First-principles data

Calculations on a Si dangling-bond site (neighbours: two C, one O) near the SiO$_2$-on-3C-SiC(001) interface (0.8 Å into the 3C-SiC from interface 2) with HSE06 (remark: one site in one model; this method failed its lab check) yield a vertical level above valence band of 3C-SiC (charge +1 to 0) of 2.61 eV, a Franck-Condon relaxation energy in charge state 0 after the vertical transition from +1 of 0.76 eV, a vertical level above valence band of 3C-SiC (charge 0 to +1) of 0.89 eV, a Franck-Condon relaxation energy in charge state +1 after the vertical transition from 0 of 0.96 eV and a ΔQ (+1/0) of 9.0 amu^½ Å.